{"compound": "Ru(0001), with a quarter layer of O in hcp hollows (2×2)", "system": "surface Ru atom (bonded to 9 Ru, and to N of the adsorbate; 1.2 Å below the adsorbate-free surface's top heavy atom; one of 2 alike) beside intact adsorbed 1,3-dimethylimidazol-2-ylidene, coverage 0.99 per nm²", "method": "RPBE ΔSCF on r2SCAN+rVV10 geometries", "remark": "its lab check passed, but had no case like this; a bond of the surface opens", "core-level Ru 3d5/2 binding energy (from the Fermi level, calibrated to one measured line) [eV]": 279.97, "core-level Ru 3d5/2 binding-energy shift (relative to the substrate's own line) [eV]": -0.03}